First-principles data

crystal, system, method, r(H–F) for the bond made in the reaction [Å], Mayer bond order for the hydrogen–fluorine bond established in the course of the reaction
exit-channel complex of the gas-phase ZrF4 + SiH2Cl2 → Zr(SiHCl2)F3 + HF silylation, spin-zero state, ωB97X-D3(BJ), 0.98, 0.78